| formula | space group | system | method | remark | result |
|---|---|---|---|---|---|
| triclinic Cu₁₃Ge₂ | P1̄ | - | r2SCAN meta-GGA | - | enthalpy of formation 0.02 eV/atom |
| orthorhombic Al₄Ga₂Ru | Cmcm | - | r2SCAN meta-GGA | - | enthalpy of formation -0.28 eV/atom |
| CuCrO2 | P63/mmc | (21-30) surface | r2SCAN+U | - | E_surf 1.50 J/m^2 |
| rhombohedral argentic fluoride | R3̄m | - | r2SCAN meta-GGA | the magnetic order is undecided | net spin moment 0.33 μB/atom |
| hexagonal GaIn₂O₅Tl | P6₃/mmc | - | r2SCAN meta-GGA | - | volume per atom 13.2 Å^3/atom |
| PdHf8Sb4Te8 | R-3m | - | r2SCAN meta-GGA | - | calculated band gap 0.00 eV |
| tetragonal As₂GeS₂Zn₃ | P4̄m2 | - | an optimally tuned hybrid (PBE-based, with a spin-orbit correction) | - | calculated smallest vertical gap minus fundamental gap at the optimally tuned hybrid level 0.00 eV |
| tetragonal Bi₂Hf₄Zn | I4/mmm | - | r2SCAN+rVV10 | - | ρ 11.87 g/cm³; energy relative to the most stable decomposition products 87 meV per atom; cohesive energy 4.98 eV/atom; Fermi-level density of states 0.62 per eV per atom |
| Li2NiGe | F-43m | - | r2SCAN meta-GGA | - | ρ 5.00 g/cm³; energy relative to the most stable decomposition products 23 meV per atom; cohesive energy 3.27 eV/atom; Fermi-level density of states 0.41 per eV per atom |
| orthorhombic La₂O₄Zn | Cmce | - | HSE06 hybrid DFT | - | calculated band gap 3.38 eV |
| monoclinic HfO₄Th (010) surface | P2/c | - | r2SCAN+rVV10 | - | E_surf 1.36 J/m^2 |
| tetragonal Ga₂GeMgN₄ | I4̄2m | - | derived from a search for surface states (r2SCAN) | may differ on a face or cut of like energy | surface-to-bulk band gap ratio (semilocal DFT) 80 % |
| orthorhombic Fe₃Pd₁₃ | Amm2 | neutral vacancy on the Fe sublattice (V_Fe), Fe-rich growth conditions | r2SCAN meta-GGA | - | ΔEf 1.62 eV |
| monoclinic BaBi₂Pd₂ | P2₁/m | - | r2SCAN+rVV10 | - | net spin moment 0.00 μB/atom |
| orthorhombic BaO₉Si₄ | Ama2 | carriers: electrons | HSE06 hybrid DFT | - | minimum vertical separation between the two lowest conduction bands near the CBM (HSE06, up to 5 eV) 1.13 eV |
| monoclinic titanium pyroarsenate | P2₁/c | - | HSE06 hybrid DFT | - | net spin moment 0.00 μB/atom |
| tetragonal HTe₄V₅ | I4/m | - | DFT (PBEsol) | - | volume per atom 17.8 Å^3/atom |
| monoclinic N₃TaTi₂ | C2/m | - | r2SCAN meta-GGA | - | enthalpy of formation -1.66 eV/atom |
| rhombohedral Cu₃N₈S₆Zr₈ | R3̄m | - | r2SCAN meta-GGA | - | shear modulus of elasticity 63 GPa; Young's modulus 165 GPa |
| rhombohedral CdMg₄O₅ | R3̄m | - | HSE06 hybrid DFT | - | minimum vertical separation between the two lowest conduction bands near the CBM (HSE06, up to 5 eV) 2.51 eV |
| tetragonal Co₂N₄Sr₅ | P4/ncc | - | r2SCAN meta-GGA | - | enthalpy of formation -0.68 eV/atom |
| paratellurite (tellurium(IV) oxide) | - | - | HSE06 with spin-orbit coupling where it matters, over all directions | - | electron effective mass 1.53 mₑ |
| cubic Ga₂NV₃ (111) surface | P4₁32 | - | r2SCAN meta-GGA | - | E_surf 1.97 J/m^2 |
| PbZn(BO3)2 | R-3 | (10-14) surface | HSE06, as a correction to r2SCAN+rVV10 | - | ionization energy I from DFT-HSE06 8.53 eV; electron affinity χ of the lowest-energy surface calculated with HSE06 5.52 eV |